DFT results

B3LYP-D4/C-PCM gives the third saddle point along the reaction path for Si–Ge bond rupture by HF in water-solvated Si(GeH3)3-GeH3 (cluster model for SiGe) (3 further explicit waters, etchant at 1 mol/L, associative path; at this point: 2 H transfers) a Si-Ge distance (bond to the leaving group) of 3.841 Å and a magnitude of the imaginary frequency of 516 cm-1.
B3LYP-D4/C-PCM gives the second transition state in the aqueous cleavage of the Si-Ge bond of Si(GeH3)(OH)2-GeH3 (a cluster model of SiGe) by water (helped by ethylenediamine) (3 further explicit waters, etchant at 1 mol/L, associative path; at this point: Si-Ge breaks and H transfer) a Si-Ge distance (bond to the leaving group) of 3.021 Å and a magnitude of the imaginary frequency of 89 cm-1.
B3LYP-D4/C-PCM predicts that the first intermediate in the aqueous cleavage of the Si-Ge bond of Si(GeH3)2(OH)-GeH3 (a cluster model of SiGe) by F⁻ (3 further explicit waters, etchant at 1 mol/L, associative path; at this point: adduct) has a Si-Ge distance (bond to the leaving group) of 2.526 Å, a Si-F distance (new bond) of 1.823 Å and an angle between the new bond and the bond to the leaving group of 175 degrees.
B3LYP-D4/C-PCM gives the initial intermediate in aqueous-phase Si–Ge bond breaking by HF in the SiF3–GeH3 cluster model of SiGe (3 further explicit waters, etchant at 1 mol/L, associative path; at this point: adduct) a Si-Ge distance (bond to the leaving group) of 2.390 Å.
B3LYP-D4/C-PCM predicts that the first intermediate in the aqueous cleavage of the Si-Ge bond of Si(SiH3)2(OH)-GeH3 (a cluster model of SiGe) by F⁻ (3 further explicit waters, etchant at 1 mol/L, associative path; at this point: adduct) has a Si-Ge distance (bond to the leaving group) of 2.569 Å, a Si-F distance (new bond) of 1.801 Å and an angle between the new bond and the bond to the leaving group of 174 degrees.
B3LYP-D4/C-PCM predicts that the first intermediate in the cleavage of the Si–Ge bond of the SiGe cluster model Si(GeH3)2(OH)-GeH3 by HF2⁻ in water (3 further explicit waters, etchant at 1 mol/L, associative path; at this point: adduct) has a Si-Ge distance (bond to the leaving group) of 2.400 Å, a Si-F distance (new bond) of 1.818 Å and an angle between the new bond and the bond to the leaving group of 88 degrees.
B3LYP-D4/C-PCM predicts that the initial intermediate in aqueous-phase Si–Ge bond breaking by HF in the Si(GeH3)3–GeH3 cluster model of SiGe (3 further explicit waters, etchant at 1 mol/L, associative path; at this point: adduct) has a Si-Ge distance (bond to the leaving group) of 2.398 Å, a Si-F distance (new bond) of 1.913 Å and an angle between the new bond and the bond to the leaving group of 90 degrees.
B3LYP-D4/C-PCM predicts that the first transition state in the aqueous oxidation of the Si-Ge bond of Si(GeH3)(OH)2-GeH3 (a cluster model of SiGe) by HO2⁻ (3 further explicit waters, etchant at 1 mol/L, multistep oxidation; at this point: Si-O forms) has a Si-Ge distance (bond to the leaving group) of 2.389 Å, a magnitude of the imaginary frequency of 84 cm-1, a Si-O distance (forming bond) of 2.422 Å and an angle between the forming bond and the bond to the leaving group of 77 degrees.
B3LYP-D4/C-PCM predicts that the transition state in the aqueous cleavage of the Si-Ge bond of SiH2(GeH3)-GeH3 (a cluster model of SiGe) by two HF (3 further explicit waters, etchant at 1 mol/L, its parts already together, direct path with no adduct; at this point: Si-F forms, Si-Ge breaks and 5 H transfers) has a Si-Ge distance (bond to the leaving group) of 3.475 Å, a magnitude of the imaginary frequency of 249 cm-1, a Si-F distance (forming bond) of 1.666 Å and an angle between the forming bond and the bond to the leaving group of 167 degrees.
B3LYP-D4/C-PCM gives the second intermediate in the aqueous oxidation of the Si-Ge bond of Si(SiH3)2(OH)-GeH3 (a cluster model of SiGe) by H2O2 (3 further explicit waters, etchant at 1 mol/L, multistep oxidation; at this point: adduct) a Si-Ge distance (bond to the leaving group) of 2.514 Å.
PBE0-D3(BJ) predicts that gaseous Si(GeH3)F3 has a Si-Ge distance (centre to ligand) of 2.355 Å, a Si-F distance (centre to ligand) of 1.581 Å, an intrinsic atomic orbital charge on the central Si of 1.69 e and a Bader charge on the central Si of 2.49 e.
B3LYP-D4/C-PCM gives the second intermediate (Int2) for HF2⁻ attack on SiH(GeH3)(OH)-GeH3 (a cluster representing SiGe) leading to Si–Ge bond rupture in water (3 further explicit waters, etchant at 1 mol/L, associative path; at this point: with the bond broken and a new group on the center) a Si-Ge distance (bond to the leaving group) of 3.604 Å, a Si-F distance (new bond) of 1.648 Å and an angle between the new bond and the bond to the leaving group of 177 degrees.
B3LYP-D4/C-PCM gives the second intermediate in the aqueous cleavage of the Si-Ge bond of SiH(OH)2-GeH3 (a cluster model of SiGe) by F⁻ (3 further explicit waters, etchant at 1 mol/L, associative path; at this point: with the bond broken and a new group on the center) a Si-Ge distance (bond to the leaving group) of 4.261 Å, a Si-F distance (new bond) of 1.624 Å and an angle between the new bond and the bond to the leaving group of 138 degrees.
B3LYP-D4/C-PCM gives the first transition state in the aqueous oxidation of the Si-Ge bond of SiH2(OH)-Ge(SiH3)3 (a cluster model of SiGe) by peracetic acid (3 further explicit waters, etchant at 1 mol/L, multistep oxidation; at this point: Si-O forms and H transfer) a Si-Ge distance (bond to the leaving group) of 2.423 Å, a magnitude of the imaginary frequency of 131 cm-1, a Si-O distance (forming bond) of 2.089 Å and an angle between the forming bond and the bond to the leaving group of 90 degrees.
B3LYP-D4/C-PCM gives aqueous-phase Si(GeH3)3-GeH3 (reactant, before attack at the bond written as a dash) a Si-Ge distance (bond to the leaving group) of 2.390 Å.
B3LYP-D4/C-PCM gives TS1 for Si–Ge bond cleavage in SiHF2-GeH3 (SiGe cluster model) by aqueous HF2⁻ (3 further explicit waters, etchant at 1 mol/L, associative path; at this point: Si-F forms) a Si-Ge distance (bond to the leaving group) of 2.377 Å, a magnitude of the imaginary frequency of 84 cm-1, a Si-F distance (forming bond) of 2.370 Å and an angle between the forming bond and the bond to the leaving group of 79 degrees.
B3LYP-D4/C-PCM gives the third transition state in the aqueous cleavage of the Si-Ge bond of SiH(OH)2-GeH3 (a cluster model of SiGe) by F⁻ (3 further explicit waters, etchant at 1 mol/L, associative path; at this point: H transfer) a Si-Ge distance (bond to the leaving group) of 4.171 Å and a magnitude of the imaginary frequency of 1334 cm-1.
B3LYP-D4/C-PCM gives the second intermediate in the aqueous cleavage of the Si-Ge bond of SiF3-GeH3 (a cluster model of SiGe) by HF2⁻ (3 further explicit waters, etchant at 1 mol/L, associative path; at this point: adduct) a Si-Ge distance (bond to the leaving group) of 2.452 Å.
B3LYP-D4/C-PCM gives TS1 for Si–Ge bond cleavage in Si(GeH3)2F-GeH3 (SiGe cluster model) by aqueous OH⁻ (3 further explicit waters, etchant at 1 mol/L, associative path; at this point: Si-O forms and 2 H transfers) a Si-Ge distance (bond to the leaving group) of 2.392 Å, a magnitude of the imaginary frequency of 894 cm-1, a Si-O distance (forming bond) of 2.549 Å and an angle between the forming bond and the bond to the leaving group of 78 degrees.
B3LYP-D4/C-PCM predicts that the intermediate in the aqueous oxidation of the Si-Ge bond of SiH2F-GeH3 (a cluster model of SiGe) by peracetic acid (3 further explicit waters, etchant at 1 mol/L, multistep oxidation; at this point: adduct) has a Si-Ge distance (bond to the leaving group) of 2.401 Å, a Si-O distance (new bond) of 1.962 Å and an angle between the new bond and the bond to the leaving group of 92 degrees.
B3LYP-D4/C-PCM gives the first transition state in the aqueous cleavage of the Si-Ge bond of Si(OSiH3)(GeH3)2-GeH3 (a cluster model of SiGe under its native oxide) by HF (3 further explicit waters, etchant at 1 mol/L, associative path; at this point: Si-F forms and 2 H transfers) a Si-Ge distance (bond to the leaving group) of 2.401 Å, a magnitude of the imaginary frequency of 509 cm-1, a Si-F distance (forming bond) of 1.993 Å and an angle between the forming bond and the bond to the leaving group of 86 degrees.
B3LYP-D4/C-PCM predicts that the third saddle point along the reaction coordinate for Si–Ge cleavage by OH⁻ in water (SiGe modeled as a Si(OH)3-GeH3 cluster) (3 further explicit waters, etchant at 1 mol/L, associative path; at this point: H transfer) has a Si-Ge distance (bond to the leaving group) of 4.101 Å and a magnitude of the imaginary frequency of 1370 cm-1.
B3LYP-D4/C-PCM predicts that the intermediate in the aqueous oxidation of the Si-Ge bond of SiH2(OH)-Ge(SiH3)3 (a cluster model of SiGe) by peracetic acid (3 further explicit waters, etchant at 1 mol/L, multistep oxidation; at this point: adduct) has a Si-Ge distance (bond to the leaving group) of 2.442 Å.
B3LYP-D4/C-PCM gives the intermediate in the aqueous cleavage of the Si-Ge bond of SiHF2-GeH3 (a cluster model of SiGe) by water (3 further explicit waters, in pure water, associative path; at this point: adduct) a Si-Ge distance (bond to the leaving group) of 2.400 Å, a Si-O distance (new bond) of 1.713 Å and an angle between the new bond and the bond to the leaving group of 117 degrees.
B3LYP-D4/C-PCM predicts that the second transition state in the aqueous oxidation of the Si-Ge bond of SiH(GeH3)(SiH3)-GeH3 (a cluster model of SiGe) by H2O2 (3 further explicit waters, etchant at 1 mol/L, multistep oxidation; at this point: Ge-O forms, Si-Ge breaks, O-O breaks and 2 H transfers) has a Si-Ge distance (bond to the leaving group) of 2.574 Å and a magnitude of the imaginary frequency of 301 cm-1.
B3LYP-D4/C-PCM gives the first intermediate in the aqueous cleavage of the Si-Ge bond of Si(GeH3)(OH)2-GeH3 (a cluster model of SiGe) by OH⁻ (3 further explicit waters, etchant at 1 mol/L, associative path; at this point: adduct) a Si-Ge distance (bond to the leaving group) of 2.532 Å.
B3LYP-D4/C-PCM predicts that the second intermediate in the aqueous cleavage of the Si-Ge bond of Si(GeH3)(OH)2-GeH3 (a cluster model of SiGe) by water (3 further explicit waters, in pure water, associative path; at this point: with the bond broken and a new group on the center) has a Si-Ge distance (bond to the leaving group) of 4.183 Å.
B3LYP-D4/C-PCM predicts that the second intermediate in the aqueous cleavage of the Si-Ge bond of SiH2(OH)-GeH3 (a cluster model of SiGe) by HF (3 further explicit waters, etchant at 1 mol/L, associative path; at this point: with the bond broken and a new group on the center) has a Si-Ge distance (bond to the leaving group) of 4.315 Å, a Si-F distance (new bond) of 1.627 Å and an angle between the new bond and the bond to the leaving group of 93 degrees.
B3LYP-D4/C-PCM gives the second transition state in the aqueous oxidation of the Si-Ge bond of SiH(GeH3)(OH)-GeH3 (a cluster model of SiGe) by peracetic acid (3 further explicit waters, etchant at 1 mol/L, multistep oxidation; at this point: 2 H transfers) a Si-Ge distance (bond to the leaving group) of 2.400 Å and a magnitude of the imaginary frequency of 345 cm-1.
B3LYP-D4/C-PCM predicts that the third transition state in the aqueous cleavage of the Si-Ge bond of Si(OSiH3)(GeH3)2-GeH3 (a cluster model of SiGe under its native oxide) by F⁻ (3 further explicit waters, etchant at 1 mol/L, associative path; at this point: Si-O forms and H transfer) has a Si-Ge distance (bond to the leaving group) of 4.208 Å, a magnitude of the imaginary frequency of 1112 cm-1, a Si-O distance (forming bond) of 1.902 Å and an angle between the forming bond and the bond to the leaving group of 43 degrees.
B3LYP-D4/C-PCM predicts that the third transition state in the aqueous cleavage of the Si-Ge bond of SiH(GeH3)(OH)-GeH3 (a cluster model of SiGe) by F⁻ (3 further explicit waters, etchant at 1 mol/L, associative path; at this point: H transfer) has a Si-Ge distance (bond to the leaving group) of 4.127 Å and a magnitude of the imaginary frequency of 1177 cm-1.
B3LYP-D4/C-PCM gives the intermediate species in Si–Ge bond rupture through attack of OH⁻ on Si(SiH3)2(OH)-GeH3 (a molecular model of SiGe) in aqueous medium (3 further explicit waters, etchant at 1 mol/L, direct path with no adduct; at this point: with the bond broken and a new group on the center) a Si-Ge distance (bond to the leaving group) of 4.226 Å.